First-principles data

formula; case; method; remark; fraction of reflected electrons that keep their in-plane wavevector; fraction of electrons reflected into another band
Si adatom on fcc Cu(110), one per surface cell; lateral cell area of 108 Å²; r2SCAN; not checked against measurements; 0.52; 0.00
hcp Ru(11-20) with 7.5 C atoms per nm², deposited at random and annealed; mean of 2 samples, 80 Å² surface cell; r2SCAN; not checked against measurements; 0.41; 0.60
fcc Rh(111) with an O coverage of 8.0 atoms/nm², randomly deposited and annealed; sample-averaged (N = 2), 100 Å² surface area per cell; r2SCAN; not checked against measurements; 0.20; 0.54